* Mo2PtNi in Pmmm, #47: r2SCAN electron-phonon coupling constant λ 0.482, electrons' mean free path at 300 K 6.438 nm
* VMoSi4 in C2/m, #12, same cell size and shape as TaMoSi4: r2SCAN electron-phonon coupling constant λ 0.257, electrons' mean free path at 300 K 7.969 nm